Calculated properties

formula  symmetry  experiment  theory  result
Cl2SeZn2  P-4m2  -  r²SCAN+rVV10  electron DOS mass 0.33 m0; electron effective mass in the lightest direction 0.21 m0; effective electron mass m_n* in the direction of largest mass 3.65 m0; CB to CB+1 separation ΔE at the CBM k-point 0.59 eV; valence-band DOS effective mass 2.30 m0; hole effective mass in the lightest direction 0.48 m0
B2Hg3O6  R-3c  -  r²SCAN+rVV10  electron DOS mass 1.38 m0; electron effective mass in the lightest direction 1.05 m0; effective electron mass m_n* in the direction of largest mass 2.13 m0; CB to CB+1 separation ΔE at the CBM k-point 1.97 eV; valence-band DOS effective mass 13.95 m0; hole effective mass in the lightest direction 2.70 m0
Au3Rb2Sb2Tl  R-3m  -  r²SCAN+rVV10  electron DOS mass 0.22 m0; electron effective mass in the lightest direction 0.14 m0; effective electron mass m_n* in the direction of largest mass 0.54 m0; CB to CB+1 separation ΔE at the CBM k-point 1.17 eV; valence-band DOS effective mass 2.76 m0; hole effective mass in the lightest direction 0.41 m0
ordered SrGa1.25Al0.75O4  P1  -  r²SCAN  electron DOS mass 0.41 m0; electron effective mass in the lightest direction 0.40 m0; effective electron mass m_n* in the direction of largest mass 0.43 m0; CB to CB+1 separation ΔE at the CBM k-point 2.30 eV; valence-band DOS effective mass 11.82 m0; hole effective mass in the lightest direction 7.94 m0
AgI  P63/mmc  AgI (phase not stated): electron mass = 0.53 m_e (weighted average over directions)  r²SCAN+D4  electron DOS mass 0.20 m0; smallest splitting between the lowest and next conduction bands near the conduction band minimum 0.30 eV; electron effective mass in the lightest direction 0.16 m0; effective electron mass m_n* in the direction of largest mass 0.38 m0; CB to CB+1 separation ΔE at the CBM k-point 0.55 eV; valence-band DOS effective mass 2.32 m0
sulvanite Cu3NbS4  P-43m  -  r²SCAN  electron DOS mass 2.73 m0; electron effective mass in the lightest direction 1.28 m0; effective electron mass m_n* in the direction of largest mass 1.28 m0; CB to CB+1 separation ΔE at the CBM k-point 0.71 eV; valence-band DOS effective mass 2.26 m0; hole effective mass in the lightest direction 0.98 m0
ClLuTe  Pmmn  -  r²SCAN  electron DOS mass 1.64 m0; electron effective mass in the lightest direction 0.68 m0; effective electron mass m_n* in the direction of largest mass 1.61 m0; CB to CB+1 separation ΔE at the CBM k-point 0.00 eV; valence-band DOS effective mass 0.87 m0; hole effective mass in the lightest direction 0.20 m0
Zn2SbI  P-4m2  -  r²SCAN+rVV10  electron DOS mass 0.19 m0; electron effective mass in the lightest direction 0.16 m0; effective electron mass m_n* in the direction of largest mass 0.28 m0; CB to CB+1 separation ΔE at the CBM k-point 0.89 eV; valence-band DOS effective mass 2.04 m0; hole effective mass in the lightest direction 0.41 m0
cubic KO3Ta  -  electron mass = 0.8 m_e (perovskite, density-of-states, Seebeck coefficient)  r²SCAN  electron DOS mass 1.78 m0; electron effective mass in the lightest direction 0.46 m0; effective electron mass m_n* in the direction of largest mass 0.46 m0; CB to CB+1 separation ΔE at the CBM k-point 0.00 eV; valence-band DOS effective mass 7.62 m0; hole effective mass in the lightest direction 2.02 m0
Br4CaPb  P21/c  -  r²SCAN  electron DOS mass 0.56 m0; electron effective mass in the lightest direction 0.28 m0; effective electron mass m_n* in the direction of largest mass 1.72 m0; CB to CB+1 separation ΔE at the CBM k-point 0.62 eV; valence-band DOS effective mass 0.83 m0; hole effective mass in the lightest direction 0.69 m0
CN2Pb  C2/m  -  r²SCAN+rVV10  electron DOS mass 0.70 m0; electron effective mass in the lightest direction 0.44 m0; effective electron mass m_n* in the direction of largest mass 1.17 m0; CB to CB+1 separation ΔE at the CBM k-point 1.59 eV; valence-band DOS effective mass 1.88 m0; hole effective mass in the lightest direction 0.33 m0
defect chalcopyrite HgIn2Se4  -  -  r²SCAN  electron DOS mass 0.13 m0; electron effective mass in the lightest direction 0.12 m0; effective electron mass m_n* in the direction of largest mass 0.16 m0; CB to CB+1 separation ΔE at the CBM k-point 1.99 eV; valence-band DOS effective mass 1.58 m0; hole effective mass in the lightest direction 0.71 m0
CaIn2P2  P63/mmc  -  r²SCAN  electron DOS mass 0.60 m0; electron effective mass in the lightest direction 0.22 m0; effective electron mass m_n* in the direction of largest mass 0.34 m0; CB to CB+1 separation ΔE at the CBM k-point 0.32 eV; valence-band DOS effective mass 0.38 m0; hole effective mass in the lightest direction 0.09 m0
Mg2P2Se6  P-31m  -  r²SCAN+rVV10  electron DOS mass 1.24 m0; electron effective mass in the lightest direction 0.43 m0; effective electron mass m_n* in the direction of largest mass 2.01 m0; CB to CB+1 separation ΔE at the CBM k-point 0.08 eV; valence-band DOS effective mass 1.39 m0; hole effective mass in the lightest direction 0.58 m0
In2MgS4  P-3m1  -  r²SCAN+rVV10  electron DOS mass 0.21 m0; electron effective mass in the lightest direction 0.20 m0; effective electron mass m_n* in the direction of largest mass 0.24 m0; CB to CB+1 separation ΔE at the CBM k-point 0.97 eV; valence-band DOS effective mass 8.64 m0; hole effective mass in the lightest direction 2.13 m0
Ruddlesden-Popper Ba2O4Pb  -  -  r²SCAN  electron DOS mass 0.47 m0; electron effective mass in the lightest direction 0.44 m0; effective electron mass m_n* in the direction of largest mass 0.51 m0; CB to CB+1 separation ΔE at the CBM k-point 3.12 eV; valence-band DOS effective mass 7.03 m0; hole effective mass in the lightest direction 1.98 m0